When In2AlGa3P4As2 in C2, no. 5 is calculated with PBEsol, the mean atomic volume is 22.7 Å^3/atom.
When monoclinic Gd2O3 in C2/m is calculated with r2SCAN, the maximum spin magnetic moment on a single atom is 6.754 Bohr magnetons.
When a (11-20)-oriented surface of YbZn2As2 in P-3m1, no. 164 (film thickness 4.1 Å) is calculated with HISS (remark: doubtful: it includes the strain energy of another functional's geometry), the surface energy γ is 0.71 J/m².
When Au_Pt (site 2 of 2) in RhPt4Pd7 in P-3m1, no. 164 (dopant: Au, 25%) is calculated with r2SCAN, the a-axis lattice constant is 2.767 Å, the c-axis lattice parameter is 27.32 Å, the average distance from the dopant site to its 12 nearest neighbors is 2.819 Å and the ΔV/V (per-atom volumes) is 1.244 %.
When a (101)-oriented surface of HfAgGe2 in P4/nmm, no. 129 (film thickness 10.7 Å) is calculated with HSE06, the work function Φ is 4.90 eV.
We ran HISS on the (100) surface of La3Ni7Cu2 in C2/m (8.2 Å film) and found that its work function Φ is 3.28 eV.
When Cu_Si× in TiCuGeSi in P4/nmm, no. 129 (cell size N_atoms = 32) is calculated with HSEsol, the electronic density of states near the Fermi level (within about 0.4 eV) is 0.378 states/eV per atom.
We ran r2SCAN+rVV10 on v_Fe× in La3Fe2Cu2Si4 in Immm, no. 71 (33-atom supercell, referenced to the pure elements) (remark: doubtful: it includes the strain energy of another functional's geometry) and found that its E_form is 0.85 eV.